{"formula": "B2 CoAl", "sg": "Pm-3m", "xc": "r2SCAN", "formation enthalpy [eV/atom]": -0.54, "measured": "formation enthalpy -113 kJ/mol"}
{"formula": "Ca7Al10", "sg": "R-3m", "xc": "r2SCAN", "formation enthalpy [eV/atom]": -0.32}
{"formula": "monoclinic Fe2SbBr8", "sg": "C2/m", "xc": "r2SCAN+U+rVV10", "formation enthalpy [eV/atom]": -0.61}
{"formula": "monoclinic Pb2UO5", "sg": "C2/c", "xc": "r2SCAN", "formation enthalpy [eV/atom]": -2.31}
{"formula": "orthorhombic Ti9Se2", "sg": "Pbam", "xc": "r2SCAN", "formation enthalpy [eV/atom]": -0.51}
{"formula": "HfCuSn2", "sg": "P4/nmm", "xc": "r2SCAN", "formation enthalpy [eV/atom]": -0.20}
{"formula": "tetragonal BaAc2MnS5", "sg": "I4/mcm", "xc": "r2SCAN+rVV10", "formation enthalpy [eV/atom]": -2.25}
{"formula": "monoclinic Rb2VI5", "sg": "Cm", "xc": "r2SCAN+U+rVV10", "formation enthalpy [eV/atom]": -1.09}
{"formula": "Rh14CuZn", "sg": "P4/mmm", "xc": "r2SCAN", "formation enthalpy [eV/atom]": -0.02}
{"formula": "monoclinic SnBF4", "sg": "P21/c", "xc": "r2SCAN", "formation enthalpy [eV/atom]": -2.56}
{"formula": "triclinic SrLa2Co3O9", "sg": "P-1", "xc": "r2SCAN+U", "formation enthalpy [eV/atom]": -2.33}
{"formula": "tetragonal SrCu4Al8", "sg": "I4/mmm", "xc": "r2SCAN", "formation enthalpy [eV/atom]": -0.26}